Calculated properties

Compound, Symmetry, Theory, E_f [eV/atom]
Ti3Ta3C4, P3m1, r2SCAN, -0.68
YSn3N4, P63/mmc, optB88-vdW, -0.32